Simulation summary

PBEsol predicts that C4Te6 (space group P21/c) has a mean electron effective mass of 0.60 electron masses.
HSE06 predicts that intermetallic Co6NiTa2V2 (space group P3m1) ((0001)-plane biaxial strain: -4.5%) has a theoretical band gap of 0.00 eV.
SevenNet-l3i5 (machine-learned potential) predicts that Ti2Co4Al3 (space group P-3m1) has a bulk modulus of 176 GPa.
PET-MAD-S 1.6+D3(BJ) (machine-learned potential) predicts that C9H8INO2S (space group P-1) (P = 1.5 GPa) has a lowest optical phonon at the zone centre (negative if imaginary) of 47.32 cm⁻¹.
PBEsol gives Fe2Pd2Ni3 (space group C2/m) a density of states within about 0.2 eV of the Fermi level of 0.970 states/eV per atom, a spin polarisation near the Fermi level of -70.44 % and a largest spin moment on one atom of 2.817 μB.
PBEsol predicts that the cesium iron fluoride Cs2FeF5 (space group P4/mmm) (lattice parameters set to Rb2FeF5 values) has a net magnetic moment of 0.00 μB per atom.
MACE-MPA-0 (machine-learned potential) predicts that Mn6PtAl (space group Pm-3) has a shear modulus (Hill average) of 69.27 GPa, a Young's modulus (Hill average) of 172.5 GPa, an elastic constant C11 of 269.7 GPa, an elastic constant C12 of 34.27 GPa, an elastic constant C44 of 47.85 GPa and a Poisson's ratio (Hill average) of 0.245.
HSE06 gives intermetallic Co2NiAl (space group P4/mmm) a lowest optical phonon at the zone centre (negative if imaginary) of 173.7 cm⁻¹.